First-principles data

C1 Hf2 N3 Zr2 in C2/m, no. 12, 2 + 2 superlattice; PET-OMat-S (machine-learned potential); Debye temperature (elastic) 544.1 K
intermetallic FePtNi2 in Pmm2, no. 25; EAM (force field); Debye temperature (elastic) 303.1 K
Ca1 Cd1 Cl2 H2 O2 in P3m1, no. 156, 1 + 1 superlattice; SevenNet-0 (machine-learned potential); Debye temperature (elastic) 245.2 K
intermetallic CaAlIn in Imma, no. 74, 1 + 1 superlattice; PET-OMat-S (machine-learned potential); Debye temperature (elastic) 291.7 K
hafnium scandium nitride HfScN2 in P4/mmm, no. 123, 1 + 1 superlattice; PBE; Debye temperature (elastic) 641.2 K
Br1 Cl1 Cu1 Li1 in Pm, no. 6, 1 + 1 superlattice; PBEsol; Debye temperature (elastic) 186.0 K
SnGeSi4 in Pmma, 2 + 2 superlattice; PET-OMat-S (machine-learned potential); Debye temperature (elastic) 409.7 K
C1 Hf4 N3 in C2/m, no. 12; PET-OMAD-S (machine-learned potential); Debye temperature (elastic) 505.2 K
Al4SbAs3 in P3m1; PET-MAD-S 1.6 (machine-learned potential); Debye temperature (elastic) 345.8 K
Br1 Cs2 I1 in P4/mmm, no. 123, 1 + 1 superlattice; AM05; Debye temperature (elastic) 110.5 K
CoNi3Al4Si4 in Cm, 2 + 2 superlattice; MACE-MPA-0 (machine-learned potential); Debye temperature (elastic) 414.5 K
hafnium zirconium titanium nitride HfZrTi2N4 in Cm, no. 8, 1 + 1 superlattice; MACE-MPA-0 (machine-learned potential); Debye temperature (elastic) 598.0 K
Ba1 Cu1 O2 Sr1 Te1 in P4mm, no. 99, 1 + 1 superlattice; MACE-MPA-0 (machine-learned potential); Debye temperature (elastic) 278.9 K
hafnium zirconium cobalt phosphide HfZrCoP in Pm, no. 6, 1 + 1 superlattice; MACE-MPA-0 (machine-learned potential); Debye temperature (elastic) 353.3 K
InGaPAs in P-4m2, 2 + 2 superlattice; r²SCAN; Debye temperature (elastic) 322.5 K
intermetallic SrPdPt in Imma, no. 74, 1 + 1 superlattice; PET-OMat-S (machine-learned potential); Debye temperature (elastic) 234.6 K